Formula	Case	Functional	Bader charge of Rh (ground state) [e]	Bader charge of Rh (with the core hole, counting its charge) [e]
clean Rh(111)	surface Rh atom (bonded to 9 Rh, and to Br of the adsorbate; level with the adsorbate-free surface's top heavy atom; one of 3 alike) beside adsorbed atomic Br, coverage 1.01 per nm²	r²SCAN on r²SCAN+rVV10 geometries	0.03	-0.09